The recoil ejection of CuF from the surface of copper (111) (clean starting surface, added fluorine coverage 9.1 nm⁻²) (kick along the outward normal to the group CuF as a whole with ligands that it shared with its neighbours, which has 9 Cu-Cu, 1 Cu-F and 2 F-Cu bonds to the surface and whose Cu lies 1.33 Å below the highest atom, 0.66 nm² cell at 0 K, one trajectory after a recoil of 6.213 eV) was studied in r2SCAN molecular dynamics (remark: may be off, as the trajectory didn't conserve energy well), where its force pulling the CuF fragment back toward the surface at 14.7 fs equals 2.44 eV/Å, its force pulling the CuF fragment back toward the surface at 29.21 fs equals 1.93 eV/Å, its force pulling the CuF fragment back toward the surface at 46.89 fs equals 1.42 eV/Å, its force pulling the CuF fragment back toward the surface at 64.09 fs equals 1.48 eV/Å, its force pulling the CuF fragment back toward the surface at 85.97 fs equals 1.16 eV/Å and its force pulling the CuF fragment back toward the surface at 112.09 fs equals 0.63 eV/Å.